According to PBEsol on r2SCAN geometries, the intrinsic SF on (111) in cubic SiC (space group F4̄3m) (εzz = −3% (z ∥ plane normal), enthalpy at the corresponding fixed σzz) has a step in an electron's potential energy across the fault (going towards the cation face) of 0.330 eV. According to HSE06 on r2SCAN geometries, the intrinsic I2 fault on the (0001) plane in hexagonal CdS (space group P6₃mc) (ε∥ = +2% (biaxial, in-plane, tension positive)) has a step in an electron's potential energy across the fault (going towards the cation face) of -0.133 eV. At the LDA on r2SCAN geometries level, the I1 stacking fault on (0001) in hexagonal AlN (space group P6₃mc) (εzz = −3% (z ∥ plane normal), enthalpy at the corresponding fixed σzz) shows a step in an electron's potential energy across the fault (going towards the cation face) of -0.396 eV.